{"formula": "amorphous In-Ga-Zn-O (In:Ga:Zn = 1:1:4)", "case": "Zn atom (bonded to 4 O; to 5 O without the defect; 1.98 Å from the defect) at an O vacancy (charge +2; the missing O was bonded to 1 Ga and 3 Zn; nearest metals Ga at 1.8 Å, Zn at 2.0 Å, Zn at 2.3 Å, Zn at 2.5 Å and Ga at 2.9 Å)", "xc": "DFT-r2SCAN", "remark": "not checked against measurements; a learned potential made the glass; without the cell's charged background, about 0.2 eV higher per unit of positive charge; with the core hole its sign may differ", "Zn 1s BE shift (initial state only) vs. mean Zn BE of the defect-free film [eV]": 0.84, "Zn 1s binding energy shift in the initial-state approximation, relative to the same atom without the defect [eV]": 0.72}
{"formula": "amorphous Ga-Zn oxide (Ga:Zn = 1:2)", "case": "Zn atom (bonded to 4 O; to 3 O without the defect; 2.75 Å from the defect) at interstitial H (charge +1; as a hydroxyl; nearest metals Zn at 2.3 Å, Zn at 2.4 Å, Ga at 2.5 Å, Zn at 2.8 Å and Zn at 3.0 Å)", "xc": "DFT-r2SCAN", "remark": "not checked against measurements; a learned potential made the glass; without the cell's charged background, about 0.2 eV higher per unit of positive charge; with the core hole its sign may differ", "Zn 1s BE shift (initial state only) vs. mean Zn BE of the defect-free film [eV]": 0.33, "Zn 1s binding energy shift in the initial-state approximation, relative to the same atom without the defect [eV]": -0.01}
{"formula": "a-InZnO (In:Zn = 1:2)", "case": "Zn atom (bonded to 4 O; 3.41 Å from the defect) at an O vacancy (charge 0; the missing O was bonded to 1 In and 3 Zn; nearest metals Zn at 1.5 Å, Zn at 1.7 Å, Zn at 1.8 Å, In at 2.8 Å and In at 2.9 Å)", "xc": "DFT-r2SCAN", "remark": "not checked against measurements; a learned potential made the glass; with the core hole its sign may differ", "Zn 1s BE shift (initial state only) vs. mean Zn BE of the defect-free film [eV]": -0.14, "Zn 1s binding energy shift in the initial-state approximation, relative to the same atom without the defect [eV]": 0.01}
{"formula": "a-InZnO (In:Zn = 1:5)", "case": "Zn atom (bonded to 4 O; 3.74 Å from the defect) at interstitial H (charge +1; as a hydroxyl; nearest metals Zn at 2.3 Å, Zn at 2.4 Å, Zn at 2.5 Å, Zn at 2.6 Å and Zn at 3.1 Å)", "xc": "DFT-r2SCAN", "remark": "not checked against measurements; a learned potential made the glass; without the cell's charged background, about 0.2 eV higher per unit of positive charge; with the core hole its sign may differ", "Zn 1s BE shift (initial state only) vs. mean Zn BE of the defect-free film [eV]": -0.10, "Zn 1s binding energy shift in the initial-state approximation, relative to the same atom without the defect [eV]": -0.06}